Simulation summary

With r²SCAN, we obtain for P on Si's site in ZrSiO4 (I41/amd) (net spin 1 μB at charge -2 and 0 μB at charge -3, in a metastable form at charge -2) (remark: it has rearranged away from the named sites; one charge is never the lowest (negative U)) a configuration coordinate displacement ΔQ for the -2/-3 transition of 3.57 amu^½ Å and a max. atomic displacement, -2/-3 of 0.44 Å.

Calculations on vacancy-assisted Cu migration in Mo3Al (Pm-3n) (on Mo's site, paired with a vacancy of Mo) with r²SCAN (remark: this method missed its lab check; an upper bound) yield an Ea for diffusion at constant cv of 2.44 eV.

Calculations on 3.12 cat.% Al + 3.12 cat.% Y co-doped tetragonal HfO2 (P42/nmc) with compensating O vacancies on 1.56% of O sites (stress-free, one quasi-random Hf30AlYO63 cell) with r²SCAN (remark: not checked against measurements; the tetragonal cell is distorted, and is tetragonal only on average) yield a minimum pseudocubic lattice parameter of 5.078 Å, a median of the three pseudocubic lattice parameters of 5.087 Å and a longest pseudocubic lattice constant of 5.205 Å.

With r²SCAN on HSE06 geometries, we obtain for Ag on Sn's site in rutile SnO2 (P42/mnm) (charge -1, spin 1, about D2h symmetry, nucleus: Ag with 6 O at 2.12 to 2.14 Å, part of the defect and with the most spin) (remark: transition-metal guests' couplings missed their lab check; the orbital term is left out, and may be large) a silver-107 anisotropic hyperfine interaction parameter b (with A∥ = a + 2b) of 2.56 MHz.

With harmonic transition-state theory on rev-vdW-DF2, we obtain for HfNF* → HfN* + F* on the Hf/N-terminated HfN(100) surface (remark: this method missed its lab check on barriers) a log10 of the forward rate coefficient in s⁻¹ at 200 °C of 0.9, a log10 of the forward rate coefficient in s⁻¹ at 300 °C of 3.0, a log10 of the forward rate coefficient in s⁻¹ at 400 °C of 4.4 and a log10(k_rev/s⁻¹) at 300 °C, per site at unit coverages of 6.2.

Calculations on InMe3 adsorbed on fluorinated α-Al2O3(0001), with 5.1 terminal F and 5.1 bridging F per nm² (coverage 0.73 per nm², intact) with rev-vdW-DF2//r²SCAN+rVV10 (remark: not checked against measurements; partly dissociated, with a bond stretched by over 18%; at best metastable, as a reacted form is lower in r2SCAN+rVV10; a bond of the surface opens) yield an adsorption energy (negative if bound) of -1.22 eV.

Calculations on Sn_1 on Mo(100) with transition-state theory on RPBE with PBEsol's prefactor (remark: the same calculation in r2SCAN+rVV10 missed its lab check on barriers) yield a hopping rate per path in the easiest direction at 25 °C of 1.3e-08 s⁻¹, a hopping rate per path in the easiest direction at 100 °C of 0.00016 s⁻¹, a hopping rate per path in the easiest direction at 250 °C of 7.2 s⁻¹ and a hopping rate per path in the easiest direction at 400 °C of 2700 s⁻¹.

Calculations on the band of the Si-O stretch of O bonded to Al and Si (mixed with the bend of OH bonded to Al and Si; one mode per cell) at the reacting site after the step O-SiMe3* + AlMe2(OiPr) → O-AlMe(OiPr)* + SiMe4 (earlier: SiMe3(NMe2) binds at O-H and loses NMe2 as HNMe2) on α-cristobalite SiO2(101) with 4.9 single silanols per nm² (1.6 nm² cell) with PBEsol (remark: such values missed their lab check in r2SCAN+rVV10; the product may have lower forms) yield a harmonic frequency of 1086 cm-1.

Calculations on an O atom (bonded to 1 Ga and 2 Zn; to 1 In, 1 Ga and 2 Zn without the defect; 3.07 Å from the defect) at two interstitial H from a split H2 (charge 0; as one H on metal and a hydroxyl; the metals nearest to either H are Zn at 1.7 Å, Zn at 1.8 Å, Zn at 2.2 Å, In at 2.6 Å and In at 2.8 Å) in amorphous In-Ga-Zn oxide (In:Ga:Zn = 2:1:3) with r²SCAN (remark: such values missed their lab check; a learned potential made the glass) yield an electric quadrupole coupling constant C_Q of the O-17 nucleus of 1.93 MHz and a ηQ of 0.70.

With collision-limit rate theory on PBE0-D3(BJ)//ωB97X-D3(BJ), we obtain for the protonolysis reaction Nb(NH2)2F3(g) + NH3(g) → Nb(NH2)3F2(g) + HF(g) (remark: the same calculation in ωB97M-V missed its lab check on rates; no saddle was found, and the real rate may be far lower; a second search found a slower path, over a saddle) an upper limit to log₁₀ k at 100 °C (high-pressure limit, k in cm³ molecule⁻¹ s⁻¹) of -21.4, an upper limit to log₁₀ k at 200 °C (high-pressure limit, k in cm³ molecule⁻¹ s⁻¹) of -18.9, an upper limit to log₁₀ k at 300 °C (high-pressure limit, k in cm³ molecule⁻¹ s⁻¹) of -17.2 and an upper limit to log₁₀ k at 400 °C (high-pressure limit, k in cm³ molecule⁻¹ s⁻¹) of -16.0.

Calculations on adsorbed CNH → adsorbed CN + adsorbed H on η2-CuAl(001) with Al/Cu termination, lattice axes labelled so that b < c < a with harmonic transition-state theory on r²SCAN+rVV10//rev-vdW-DF2 (remark: the same calculation in rev-vdW-DF2 missed its lab check on barriers) yield a log10 of the forward rate coefficient in s⁻¹ at 200 °C of 5.4, a log10 of the forward rate coefficient in s⁻¹ at 300 °C of 7.0, a log10 of the forward rate coefficient in s⁻¹ at 400 °C of 8.2 and a log10(k_rev/s⁻¹) at 300 °C, per site at unit coverages of -0.3.

With DD-r²SCAN, we obtain for a F substitutional on O in monoclinic ZrO2 (P2_1/c) (on the O site with 3 Zr neighbours at a mean 2.09 Å, net spin 0 μB at charge +1 and 1 μB at charge 0) (remark: such values missed their lab check) a ΔE_rel at q = +1, initial geometry q = 0 of 0.93 eV, a SHR in charge state +1, from the geometry of charge state 0 of 18, an effective phonon energy ħΩ in charge state +1, along the +1/0 configuration coordinate of 44 meV and an effective phonon energy ħΩ in charge state 0, along the +1/0 configuration coordinate of 39 meV.

Calculations on the reaction Al-O + NH3 → Al-NH2 + H-O of one molecule with one Al-O bond in amorphous Al3O3N (at one 1.78 Å bond picked for a low transition state and for a low product, with the attacked Al bonded to 4 O and 1 N, and the leaving O to 3 Al at angles of 131° and 134° to the bond) with r²SCAN+rVV10 (remark: this method missed its lab check on reaction energies; a learned potential made the glass; other bonds change too; the search is unsure in glasses with a metal; the attacked bond doesn't fully break) yield a reaction free energy ΔG (T = 25 °C, p = 1 bar for each gas) of 0.69 eV, a reaction free energy ΔG (T = 400 °C, p = 1 bar for each gas) of 1.36 eV and a reaction free energy ΔG (T = 900 °C, p = 1 bar for each gas) of 2.20 eV.

With r²SCAN, we obtain for Ge migration by the vacancy mechanism in MoN (Pnma) (on Mo's site, paired with a vacancy of Mo, axes b < c < a) (remark: a structure wasn't relaxed in its final electronic state) a QTAIM (Bader) net atomic charge of Ge at the saddle point of 1.43 e, a μ(Ge) at the transition state of 0 μ_B, a relaxation volume at the saddle point of 1.0 Å^3, a minimum Ge-N distance at the transition state of 1.88 Å and a minimum Ge-Mo distance at the transition state of 2.36 Å.

Calculations on a freestanding Hf0.5Zr0.5O2 membrane with (101) faces and 6 cation layers, derived from the tetragonal P42/nmc polymorph (indexed on a 3.6 × 3.6 × 5.2 Å cell, Hf and Zr in alternate planes, bare, doped with 1 Ta for Hf and 1 N for O per 45 Å² cell, dopants in the outermost cation layer) with LDA on r²SCAN+rVV10 geometries (remark: the same calculation in r2SCAN+rVV10 missed its lab check; the doped film is only metastable; the doped film is only metastable with the dopants in the middle) yield a dopant segregation energy referenced to the mid-film site, negative when segregation is favored of -0.372 eV per Ta.

With r²SCAN on r²SCAN+rVV10 geometries, we obtain for a surface Si atom (bonded to 3 N, and to O of the adsorbate; 0.3 Å below the adsorbate-free surface's top heavy atom; Si-N 1.69 to 1.72 Å, Si-adsorbate O 1.74 Å) beside reacted dicobalt hexacarbonyl tert-butylacetylene (split into C12H9Co2O6 (on N and Si) and H (on N)) on bare β-Si3N4(0001) (coverage 0.67 per nm²) (remark: the surface is metastable, as it has a lower form; other products may be lower) an atoms-in-molecules (AIM) charge on Si in the ground state of 3.09 e and a QTAIM charge of Si in the presence of the core hole, including the hole's charge of 3.06 e.

Calculations on V_N near the Al2SiO5/GaN(0001) interface (6.1 Å into the GaN from interface 2, the N face, (000-1), of GaN against Al2SiO5, at a site bonded to 4 Ga) with HISS (remark: one site in one model; a metastable level in HSE06; the same calculation in HSE06 missed its lab check) yield a Fermi level position above the GaN VBM where the stable charge state changes between +2 and +1 of 1.20 eV and a Fermi level position above the GaN VBM where the stable charge state changes between 0 and -1 of 3.71 eV.

Calculations on gaseous RuOI (name: iodooxoruthenium) with binary-encounter-Bethe (BEB) theory on G0W0 levels//ωB97X-D3(BJ) (remark: not checked against measurements; a ground state's spin is unsure) yield an electron-impact total ionization cross section (TICS) at 10 eV of 0.239 Å², an electron-impact total ionization cross section (TICS) at 12 eV of 1.33 Å², an electron-impact total ionization cross section (TICS) at 15 eV of 3.31 Å², an electron-impact total ionization cross section (TICS) at 20 eV of 6.21 Å², an electron-impact total ionization cross section (TICS) at 30 eV of 9.76 Å² and an electron-impact total ionization cross section (TICS) at 50 eV of 12.2 Å².

With HSE06, we obtain for an interstitial Mn atom in Si2CN4 (Aea2) (remark: a lower state may be missing; this method missed its lab check) a highest stable charge state of 2 e and a lowest stable charge state of -2 e.

Calculations on substitutional N on the C site with added H near the SiO2/4H-SiC{0001} interface (3.9 Å into the 4H-SiC from interface 1, the Si face, (0001), of 4H-SiC against SiO2) with r²SCAN (remark: one site in one model; the passivant doesn't stay bonded at the defect; its depth differs with its charge; not checked against measurements) yield a hydrogen binding energy (> 0 if bound) relative to the interstitial 7.0 Å within 4H-SiC, EF at the VBM of 4H-SiC of -0.31 eV.

Calculations on the gas-phase ligand-exchange reaction SiHCl(CH3)2 + SiH4 → SiH2ClCH3 + SiH3CH3 with ωB97M-V//ωB97X-D3(BJ) yield an Eckart transmission coefficient for the highest-energy transition state at 100 °C of 1.1, an Eckart transmission coefficient for the highest-energy transition state at 200 °C of 1, an Eckart transmission coefficient for the highest-energy transition state at 300 °C of 1 and an Eckart transmission coefficient for the highest-energy transition state at 400 °C of 1.

Calculations on Si-site In at the C core of the vacancy-type Frank partial dislocation in SiC (P6_3mc) (4H polytype, Burgers vector 1/4[0001], line along ⟨11-20⟩, fault plane (0001), lowest core structure found, one defect per 12.3 Å of line) with HSE06 on r²SCAN geometries (remark: the same calculation in r2SCAN missed its lab check in Si) yield a dislocation binding energy for a Fermi level 0.74 eV above the valence band maximum, positive if attractive of 2.91 eV and a dislocation binding energy for a Fermi level 2.27 eV above the valence band maximum, positive if attractive of 1.76 eV.

Calculations on H2O2 oxidation of the Si–H bond of the Si model cluster SiH(SiH3)2–H in water (1 further explicit water, etchant at 1 mol/L, an alternative to the lowest path found, one-step oxidation) with LC-ωPBE-D3(BJ)/SMD//B3LYP-D4 (remark: this method missed its lab check) yield an overall free-energy barrier ΔG‡ (25 °C, largest climb from the reactants or any earlier minimum) of 176.7 kJ/mol.

Calculations on P_1 on Cu(110) with transition-state theory on r²SCAN+rVV10 (remark: this method missed its lab check on barriers) yield a k_hop,2 per path, second-easiest direction (T = 25 °C) of 1.3e-16 s⁻¹, a k_hop,2 per path, second-easiest direction (T = 100 °C) of 6.9e-11 s⁻¹, a k_hop,2 per path, second-easiest direction (T = 250 °C) of 0.00023 s⁻¹ and a k_hop,2 per path, second-easiest direction (T = 400 °C) of 0.96 s⁻¹.